Computed values

1. substrate-free HfO2 film with a thickness of 4 cation layers, cut parallel to the (101) plane of the polar Pca21 crystal, polar axis along c, 3 H2O adsorbed on each surface and 1 H⁺ transferred from the positive to the negative surface per 36 Å² cell: r²SCAN on r²SCAN+rVV10 geometries (remark: not checked against measurements) E_surf (mean of both faces, relative to the crystal and free H2O at 0 K) -0.15 J m⁻², energy measured from the monoclinic (P21/c) bulk and a reservoir of free H2O at 0 K -23.1 meV per cation, energy of the parent bulk crystal relative to the bulk monoclinic (P21/c) phase 61.7 meV per cation, H2O adsorption energy per cell relative to the bare film (negative = favorable) -9.520 eV
2. substrate-free ZrO2 film with a thickness of 4 cation layers, cut parallel to the (111) plane of the polar Pca21 crystal, polar axis along c, 4 H2O adsorbed on each surface and 1 H⁺ transferred from the positive to the negative surface per 46 Å² cell: LDA on r²SCAN+rVV10 geometries (remark: not checked against measurements) E_surf (mean of both faces, relative to the crystal and free H2O at 0 K) -0.73 J m⁻², energy measured from the monoclinic (P21/c) bulk and a reservoir of free H2O at 0 K -221.7 meV per cation, energy of the parent bulk crystal relative to the bulk monoclinic (P21/c) phase 40.1 meV per cation, H2O adsorption energy per cell relative to the bare film (negative = favorable) -12.778 eV
3. free-standing (100) slab of antipolar orthorhombic (Pbca) Hf0.5Zr0.5O2 with 12 cation layers, indexing cell: 10.0 × 5.2 × 5.1 Å, cation order: alternating Hf/Zr planes, adsorbates: none: PBEsol on r²SCAN+rVV10 geometries (remark: not checked against measurements) E_surf (mean of both faces) 1.83 J m⁻², ΔE_tot w.r.t. the bulk P21/c phase 292.9 meV per cation, energy of the parent bulk crystal relative to the bulk monoclinic (P21/c) phase 40.9 meV per cation, magnitude of the vacuum-level offset between the two faces 0.00 eV